Simulation summary

We ran HSE06-D3(BJ)//r2SCAN+rVV10 on the ligand transfer F* + CCl4 → Cl* + CFCl3, which hands Cl to a top Ga atom (originally bonded to 3 F and 2 O) on F-terminated β-Ga2O3(010) (11.6 F/nm²) (1.37 nm² cell) (remark: not checked against measurements; the surface is metastable, as it has a lower form) and found that its relative energy of the most stable bound configuration found, referenced to the separated reactants is -1.16 eV.
We ran ωB97M-V//r2SCAN+rVV10 on the ligand transfer F* + SiCl2(CH3)2 → Cl* + SiFCl(CH3)2, which hands Cl to a top Sc atom (originally bonded to 5 F) on ScF3(100) at its fivefold site (1.62 nm² cell) (remark: not checked against measurements) and found that its relative energy of the most stable bound configuration found, referenced to the separated reactants is -1.65 eV and its reaction energy from the most stable bound state found to the separated products is 1.18 eV.
We ran HSE06-D3(BJ)//r2SCAN+rVV10 on the ligand transfer F* + GeCl4 → Cl* + GeFCl3, which hands Cl to a top In atom (originally bonded to 6 F) on InF3(01-12) (1.17 nm² cell) (remark: not checked against measurements) and found that its relative energy of the most stable bound configuration found, referenced to the separated reactants is -0.98 eV and its reaction energy from the most stable bound state found to the separated products is 0.71 eV.
When the ligand transfer F* + SiCl2(CH3)2 → Cl* + SiFCl(CH3)2, which hands Cl to a top Hf atom (originally bonded to 6 F) on amorphous HfF4 (1.39 nm² cell) is calculated with r2SCAN+rVV10 (remark: not checked against measurements; one site of one small amorphous model), the relative energy of the most stable bound configuration found, referenced to the separated reactants is -1.25 eV and the reaction energy from the most stable bound state found to the separated products is 0.96 eV.
When the ligand transfer F* + NbCl5 → Cl* + NbFCl4, which hands Cl to a top Al atom (originally bonded to 5 F) on α-AlF3(01-12) at its fivefold site (1.92 nm² cell) is calculated with rev-vdW-DF2//r2SCAN+rVV10 (remark: not checked against measurements), the relative energy of the most stable bound configuration found, referenced to the separated reactants is -1.70 eV.
We ran r2SCAN+rVV10 on the ligand transfer F* + HBr → Br* + HF, which hands Br to a top Zr atom (originally bonded to 6 F) on β-ZrF4(100) surface (1.54 nm² cell) (remark: not checked against measurements) and found that its relative energy of the most stable bound configuration found, referenced to the separated reactants is -0.75 eV and its reaction energy from the most stable bound state found to the separated products is 0.99 eV.
We ran rev-vdW-DF2//r2SCAN+rVV10 on the ligand transfer F* + SiHCl(CH3)2 → Cl* + SiHF(CH3)2, which hands Cl to a top Zn atom (originally bonded to 5 F) on ZnF2(110) (1.65 nm² cell) (remark: not checked against measurements) and found that its relative energy of the most stable bound configuration found, referenced to the separated reactants is -1.58 eV and its reaction energy from the most stable bound state found to the separated products is 0.95 eV.
We ran RPBE//r2SCAN+rVV10 on the ligand transfer F* + SiBr4 → Br* + SiFBr3, which hands Br to a top Mg atom (originally bonded to 5 F) on MgF2(110) (1.58 nm² cell) (remark: not checked against measurements) and found that its relative energy of the most stable bound configuration found, referenced to the separated reactants is 0.16 eV.
We ran HSE06-D3(BJ)//r2SCAN+rVV10 on the ligand transfer F* + SiCl3(CH3) → Cl* + SiFCl2(CH3), which hands Cl to a top Al atom (originally bonded to 2 O and 2 F) on amorphous Al2O3 with 7.2 F/nm² (1.11 nm² cell) (remark: not checked against measurements; one patch of a glass that a learned potential made; the surface is metastable, as it has a lower form) and found that its relative energy of the most stable bound configuration found, referenced to the separated reactants is -1.21 eV and its reaction energy from the most stable bound state found to the separated products is 0.92 eV.
We ran RPBE//r2SCAN+rVV10 on the ligand transfer F* + Hhfac → hfac* + HF, which hands hfac to a top Sn atom (originally bonded to 6 F) on SnF4(001) (1.65 nm² cell) (remark: not checked against measurements) and found that its relative energy of the most stable bound configuration found, referenced to the separated reactants is 0.17 eV and its reaction energy from the most stable bound state found to the separated products is 0.85 eV.
We ran rev-vdW-DF2//r2SCAN+rVV10 on the ligand transfer F* + BFCl2 → Cl* + BF2Cl, which hands Cl to a top Li atom (originally bonded to 5 F) on LiF(100) (1.18 nm² cell) (remark: not checked against measurements) and found that its relative energy of the most stable bound configuration found, referenced to the separated reactants is -0.89 eV and its reaction energy from the most stable bound state found to the separated products is 0.67 eV.